At the r²SCAN+rVV10 level, a random alloy of B0.967Mn0.033N in P63/mmc (remark: The cell didn't keep the structure that is given, since its atoms moved up to 1.1 Å from their sites, so its values are those of a distorted form) shows a ΔE_mix of 60.8 meV/atom, a symmetric Margules parameter W of 3.775 eV per shared site, a net magnetic spin moment μ_spin of 0.07 μB per atom, a density of 2.41 g/cm^3 and a V/V_Vegard − 1 of 1.3 %. At the r²SCAN level, a randomly substituted solid solution of LaScxRh1−xO3 (x = 0.25) in No. 62 shows a ΔE_mix of -3.0 meV/atom, a symmetric Margules parameter W of -0.081 eV per shared site, a density of 7.20 g/cm^3 and a V/V_Vegard − 1 of -0.3 %. According to r²SCAN, a randomly substituted solid solution of Pt3Ge0.25Ga0.75 in No. 140 has a ΔE_mix of -4.5 meV/atom, a symmetric Margules parameter W of -0.096 eV per shared site, a density of 18.1 g/cm^3 and a V/V_Vegard − 1 of 0.0 %. At the r²SCAN+U level, a randomly substituted solid solution of YVxCo1−xO3 (x = 0.5) in No. 62 shows a ΔE_mix of -44.7 meV/atom, a symmetric Margules parameter W of -0.893 eV per shared site, a net magnetic spin moment μ_spin of 0.30 μB per atom, a density of 5.81 g/cm^3 and a V/V_Vegard − 1 of 2.0 %.